First-principles data

We ran DFT-LDA on antifluorite potassium selenide (Fm-3m) (-1.5% biaxial strain in the (001) plane) (remark: doubtful) and found that its harmonic average of the effective mass of holes over crystal directions is 2.509 m_e.
When Ga2AlPAs2 (P3m1) is calculated with DFT (PBEsol), the harmonic average of the effective mass of holes over crystal directions is 0.165 m_e, the arithmetic mean of the Voigt and Reuss shear moduli is 44.35 GPa, the Young's modulus (Voigt–Reuss–Hill average) is 111.1 GPa, the stiffness matrix element C11 is 141.7 GPa and the stiffness matrix element C12 is 45.23 GPa.
We ran DFT-LDA on CuScBr4 (C2/m) and found that its harmonic average of the effective mass of holes over crystal directions is 1.105 m_e.
When Al2AsSb (C222) is calculated with PW91, the harmonic average of the effective mass of holes over crystal directions is 0.210 m_e.